* Cl on O's site in a stack of amorphous HfO2 between TiN(001) electrodes with 5.2 more O per nm², 2.3 Å from the electrode's outer plane at interface 1, at a site bonded to 1 Hf + 1 Ti, 8.6×10¹³ per cm²: LAK (remark: one site in one model; only its sign was checked against measurements) shift of the electron barrier (positive if the effective work function rises) -0.04 eV
* Cu (space group #225), open [11-2] step on the (111) surface, non-reconstructed (243) vicinal slab, 1 ML step height, 7.6 Å terrace width: LDA on rescaled PBEsol geometries (remark: such dipoles came out smaller than the few measured ones) step dipole moment per period (positive if it lowers the work function) 0.287 D
* monoclinic HfO2 (space group #14), Hf vacancy (V_Hf), charge +1, spin 1/2, about C1 symmetry, nucleus: Hf with 7 O at 2.04 to 2.22 Å, 2.22 Å from the atom with the most spin: r²SCAN on HSE06 geometries (remark: a lower, rearranged state exists; the state is in doubt) net spin on the atom (in its Voronoi cell) -0.006 electrons
* model native oxide of Cu: Cu2O(100), bridging OH coverage 5.6 per nm², reaction Ru(acac)2(CO)2 → Ru(acac)(CO)2* + acac* (Ru(acac)2(CO)2 = bis(acetylacetonato)dicarbonylruthenium), surface cell area 1.43 nm²: optB88-vdW//r²SCAN+rVV10 (remark: r2SCAN+rVV10 missed its lab check on barriers; a lower path may exist) activation barrier (from the adsorbed state) 1.15 eV, transition-state energy (relative to the separated reactants) 0.00 eV
* interstitial carbon in the (101)[010] symmetrical tilt boundary of θ-phase CuAl2, 1.08 solutes per nm² of boundary: DFT-r2SCAN (remark: not checked against measurements; a lower structure of the clean boundary exists) segregation energy from the same sort of site in bulk CuAl2 (negative if bound) (most stable site) -0.64 eV
* M-phase (P21/c) Hf0.5Zr0.5O2 (-111) film with 6 layers of metal ions and vacuum on both sides, Hf and Zr in alternate planes, bare, doped with 1 Ti for Hf per 44 Å² cell, dopants in the second cation layer: r²SCAN on r²SCAN+rVV10 geometries (remark: not checked against measurements) solution energy (taking up rutile TiO2 and giving off monoclinic HfO2) 0.359 eV per Ti, change on doping in the vacuum-level step (face near the dopants minus far face) 0.06 eV
* dried amorphous SiO2 slab with a free OH coverage of 1.4 per nm² and strained Si exposed at the surface, gain peak (mostly the antisymmetric Si-O stretch of O bonded to two Si) in the infrared difference spectrum (after less before, reacting groups only, field normal to the surface, 20 cm-1 line width) of the step O-H* + SiMe3(NMe2) → O-SiMe3* + HNMe2, 1.5 nm² surface cell: r²SCAN+rVV10 (remark: such values missed their lab check in r2SCAN+rVV10; one small patch, and a learned potential made the glass; the product may have lower forms) harmonic wavenumber 1140 cm-1
* PO adsorbed on Si-terminated TiSi2(111) (Strukturbericht C54): RPBE//rev-vdW-DF2 (remark: the same calculation in rev-vdW-DF2 missed its lab check) formation energy (against H2O(g), PH3(g) and H2(g)) -0.27 eV
* bare Mo(110), full inhibitor layer of ethanol (bound by EtOH → C2H5O* + ½ H2), 1.54 nm² cell, 5.9 molecules per nm²: rev-vdW-DF2//r²SCAN+rVV10 (remark: r2SCAN+rVV10 missed its lab check on layers' densities and losses) mean reaction energy per molecule -1.54 eV, reaction energy of putting back the most weakly held molecule -0.89 eV
* gas-phase reaction Al(CH3CH(CH2)CH3)Cl2 → AlCl2 + CH3CH(CH2)CH3: a collision-limit estimate on PBE0-D3(BJ) with Lindemann falloff (remark: not checked against measurements) log10 of an upper bound on the rate constant in s⁻¹ (300 °C, in 100 Pa of N2) -9.6
* second intermediate in Si–O bond cleavage of Si(OH)F2-OSi(OH)3 (SiO2 cluster model) by HF in water, 3 further explicit waters, etchant at 1 mol/L, associative path; at this point: adduct: ωB97M-V/SMD//B3LYP-D4 Si-O Wiberg bond order (bond to the leaving group) 0.41, intrinsic atomic orbital charge on the central Si 2.04 e, intrinsic atomic orbital charge on the leaving O -0.87 e
* C2H2/monolayer MoS2, freestanding, adsorbed without dissociation, 0.72/nm²: r²SCAN+rVV10 (remark: not checked against measurements) adsorption energy (negative if bound) -0.16 eV